Simulation summary

Calculations on a substitutional Mg atom in diamond (C) (net charge -2 e) with DFT (PBEsol) (remark: from a small supercell, whose images affect the defect strongly) yield a d(Mg–C) for the 4 closest C atoms of 1.83 Å and a Mg–C stretching force constant for the 4 nearest C neighbors of 24.9 eV/Å².